First-principles data

At the optB88-vdW//r²SCAN+rVV10 level, Si(NCO)4 adsorbed on bare Cu(111) (0.88 nm² cell) (remark: not checked against measurements) shows a molecular ΔE_ads (negative for binding) of -0.74 eV.
According to rev-vdW-DF2//r²SCAN+rVV10, HfCl4 adsorbed on a full inhibitor layer of pinacolborane (bound by HBpin → BC6H12O2* + ½ H2; 2.7 per nm²), less one molecule per cell, on clean W(110) (1.48 nm² cell) (remark: not checked against measurements; the inhibitors move aside, over an unknown barrier) has a molecular ΔE_ads (negative for binding) of -2.70 eV.
At the optB88-vdW//r²SCAN+rVV10 level, WOCl4 adsorbed on a full inhibitor layer of butanethiol (bound by BuSH → C4H9S* + ½ H2; 5.6 per nm²) on bare TiN(100) (1.78 nm² cell) (remark: not checked against measurements; the adsorbed precursor is ionized, so this holds only at about one per cell; the reference layer relaxed to a lower form) shows a molecular ΔE_ads (negative for binding) of -0.84 eV.
According to r²SCAN+rVV10, Mo(CO)6 adsorbed on aminated (001) facet of monoclinic HfO₂ with bridge sites occupied by NH₂ at 3.8 groups/nm² and OH at 3.8 groups/nm² (1.06 nm² cell) (remark: not checked against measurements; the slab has a lower form) has a molecular ΔE_ads (negative for binding) of -0.64 eV.
According to r²SCAN+rVV10, tricarbonyl(trimethylenemethane)ruthenium adsorbed on a full inhibitor layer of benzoic acid (bound by PhCOOH + OH* → C7H5O2* + H2O; 3.4 per nm²), less one molecule per cell, on amorphous SiO₂ film surface with an areal OH density of 4.1/nm² (1.45 nm² cell) (remark: not checked against measurements; one patch of a glass that a learned potential made; the slab has a lower form) has a molecular ΔE_ads (negative for binding) of -0.82 eV.
At the rev-vdW-DF2//r²SCAN+rVV10 level, bis(ethylcyclopentadienyl)ruthenium adsorbed on a full inhibitor layer of 3-hexyne (bound by hexyne + H* → C6H11*; 2.8 per nm²) on native cobalt oxide, modelled as wurtzite CoO(0001) with 5.7 bridging OH/nm² (1.40 nm² cell) (remark: not checked against measurements; this method nearly closes the oxide's gap) shows a molecular ΔE_ads (negative for binding) of -0.58 eV.
At the rev-vdW-DF2//r²SCAN+rVV10 level, bis(cyclopentadienyl)dimethylhafnium adsorbed on a full inhibitor layer of bis(dimethylamino)dimethylsilane (bound by SiMe2(NMe2)2 → SiC6H17N2* + ½ H2; 1.9 per nm²) on clean Ru(0001) (1.57 nm² cell) (remark: not checked against measurements) shows a molecular ΔE_ads (negative for binding) of -0.57 eV.
According to optB88-vdW//r²SCAN+rVV10, H2 adsorbed on a full inhibitor layer of trimethoxy(phenyl)silane (bound by SiPh(OMe)3 + H* → SiC8H11O2* + CH4O; 1.8 per nm²) on amorphous Al2O3 with 7.2 OH per nm² (1.11 nm² cell) (remark: r2SCAN+rVV10 missed its lab check on layers' densities and losses; one patch of a glass that a learned potential made; the slab has a lower form) has a molecular ΔE_ads (negative for binding) of -0.12 eV.
At the HSE06-D3(BJ)//r²SCAN+rVV10 level, H2 adsorbed on amorphous Si3N4 with 4.3 NH2 and 4.3 NH per nm², carrying the product of N-H* + MoCp2H2 → N-MoH2(C5H5)* + CpH (1.16 nm² cell) (remark: not checked against measurements; includes a rearrangement of the surface; one patch of a glass that a learned potential made; the slab has a lower form) shows a molecular ΔE_ads (negative for binding) of -0.21 eV.
According to rev-vdW-DF2//r²SCAN+rVV10, MoO2Cl2 adsorbed on a full inhibitor layer of 3-hexyne (bound by hexyne + H* → C6H11*; 2.7 per nm²), less one molecule per cell, on amorphous WO3 with 4.1 OH per nm² (a model of tungsten's native oxide) (1.46 nm² cell) (remark: not checked against measurements; one patch of a glass that a learned potential made) has a molecular ΔE_ads (negative for binding) of -0.45 eV.